When FeCoNi3Pt3 [C2/m, No. 12] is calculated with GAM, the heat of formation is -0.1 eV per atom.

When a (1 0 0)-oriented V8N surface [P4_2/mnm, No. 136] (17.2 Å film) is calculated with HSE (remark: doubtful: it includes the strain energy of another functional's geometry), the specific surface energy is 3.0 J/m^2.

When ordered ScTe0.25Se0.75 [Pmmm, No. 47] is calculated with HSE, the electronic density of states near the Fermi level (within about 0.4 eV) is 0.509 states/eV per atom.

When lithium on the arsenic site (Li_As) in luzonite (Cu3AsS4) (1 in 4) is calculated with N12 (remark: doubtful: it includes the strain energy of another functional's geometry), the substitutional energy is 0.3 eV.